Computed values

Calculations on B on Si's site next to S on O's site in alpha-quartz SiO2 (P3221) (charge -1, atom: B with 3 O at 1.44 Å and 1 S at 2.02 Å, part of the defect) with HSE06 ΔSCF on r2SCAN geometries (remark: such values missed their lab check, which had only other elements) yield a core-level B 1s binding-energy shift (relative to B on Si's site at charge -1) of -0.44 eV.

With HSE06 ΔSCF on r2SCAN geometries, we obtain for the N self-interstitial (N<sub>i</sub>) in cubic boron nitride (charge -1, atom: B with 4 N at 1.39 to 1.63 Å, 1.4 Å from the defect) (remark: such values missed their lab check, which had only other elements) a core-level B 1s binding-energy shift (relative to the perfect crystal) of -1.75 eV.